| compound | space group | system | theory | remark | C_Q(¹⁴N) [MHz] | net spin within the atom's Voronoi cell [electrons] |
|---|---|---|---|---|---|---|
| β-Si3N4 | P63/m | Ge on Si's site, charge -1, spin 1/2, about Cs symmetry, nucleus: N with 2 Si at 1.70 Å and 1 Ge at 1.88 Å, 1.88 Å from the atom with the most spin | r2SCAN on HSE06 geometries | this charge is never the stable one | -2.47 | 0.035 |